Computed values

With HSE06 (partly with r²SCAN force constants) + T-matrix and Boltzmann transport, we obtain for interstitial silicon (Si_i) in α-alumina (defects of charge +2 at 1×10²⁰ cm⁻³, 300 K, single-mode relaxation time approximation, no scattering by free electrons or holes) (remark: the same calculation in r2SCAN missed its lab check on dopants that give free carriers; the defect's scattering is probably a little low) a frequency at which the cumulative κL reaches 50% of its total of 3.6 THz and a mean free path below which phonons carry 50% of the heat of 59 nm.